Computed values

Crystal	Symmetry	Case	Functional	Result
LiZrRuBi	F$\bar{4}$3m	-	HSE06	calculated lowest direct bandgap 1.807 eV; hole effective mass (harmonic mean over directions) 0.570 m_0
ordered Zn$_{0.5}$Cd$_{0.5}$Se$_{0.25}$S$_{0.5}$Te$_{0.25}$	Cm	-	SOGGA	CBM effective mass 0.09 m_0
Ti$_3$MoNi$_2$	P4/mmm	-	optB88-vdW	N(E) within ~0.4 eV of E$_F$ 1.119 states/eV per atom
NbAuLi	Cmme	at 12 GPa	PBEsol	lowest optical-branch frequency at the BZ center (negative for an imaginary mode) 54.02 cm-1